Computed values

Sn$_4$SiGe$_3$Se$_{12}$ (P1); r2SCAN+rVV10; mean separation ⟨d⟩ between silicon and its 4 closest neighbors 2.293 Å
Y$_4$SiGe$_3$O$_{14}$ (Pm); DFT (r2SCAN); mean separation ⟨d⟩ between silicon and its 4 closest neighbors 1.635 Å; mean separation ⟨d⟩ between germanium and its 4 closest neighbors 1.750 Å
YInSi$_2$O$_7$ (C2); hybrid DFT (HSE06); mean separation ⟨d⟩ between silicon and its 4 closest neighbors 1.628 Å
SnHfSiGeO$_7$ (P1); DFT (r2SCAN); mean separation ⟨d⟩ between silicon and its 4 closest neighbors 1.637 Å
Sr2Pt2Si5Ge (Amm2); DFT (r2SCAN); mean separation ⟨d⟩ between silicon and its 4 closest neighbors 2.513 Å
Si$_3$GeO$_8$ (P1); DFT (r2SCAN); mean separation ⟨d⟩ between silicon and its 4 closest neighbors 1.614 Å
SnSiGe$_3$ (C2/m); DFT (r2SCAN); mean separation ⟨d⟩ between silicon and its 4 closest neighbors 2.423 Å; mean separation ⟨d⟩ between germanium and its 4 closest neighbors 2.510 Å